Calculated properties

SevenNet-0 (machine-learned potential) gives tetragonal FePt2Ni (P4/mmm) (uniaxially strained by -1% along [001]) a strain energy per atom of 0.427 meV atom⁻¹ and a uniaxial stress (tension positive) of -0.962 GPa. DFT (LDA) gives PbGePBr (Pmn21) (+2% biaxial strain in the (010) plane, other dimensions held) a strain energy per atom of 5.933 meV atom⁻¹ and an average in-plane stress (σxx + σyy)/2 (tensile > 0) of 1.882 GPa. DFT-PBEsol predicts that tetragonal Pb2CdSn3Te6 (P4/mmm) (+1% strain along the [110] axis, no transverse cell relaxation) has a strain energy per atom of 0.793 meV atom⁻¹ and a uniaxial stress (tension positive) of 1.123 GPa. EAM (force field) predicts that Fe2CoPtNi4 (Pmmm) (+0.75% shear strain between [100] and [010]) has a strain energy per atom of 0.204 meV atom⁻¹ and a shear component of the stress tensor of 0.764 GPa. CHGNet 0.3.0 (machine-learned potential) gives orthorhombic SnPbO3 (Amm2) ((001) in-plane biaxial strain of -3.6%) a strain energy per atom of 24.39 meV atom⁻¹ and an average in-plane stress (σxx + σyy)/2 (tensile > 0) of -8.076 GPa. DFT-PBEsol predicts that trigonal ordered Ga0.75Al0.25N (P3m1) ((10-10) in-plane biaxial strain of -2.4%) has a strain energy per atom of 16.28 meV atom⁻¹ and an average in-plane stress (σxx + σyy)/2 (tensile > 0) of -9.843 GPa. DFT (LDA) gives rhombohedral Bi2Te2Se (R-3m) ((0001)-plane biaxial strain: -4.5%, cell clamped out of plane) a strain energy per atom of 49.31 meV atom⁻¹ and an average in-plane stress (σxx + σyy)/2 (tensile > 0) of -6.183 GPa. MACE-MPA-0 (machine-learned potential) predicts that Ir2Pd3 (Immm) (+2.4% shear strain between [001] and [100]) has a strain energy per atom of 1.508 meV atom⁻¹ and a shear component of the stress tensor of 1.360 GPa.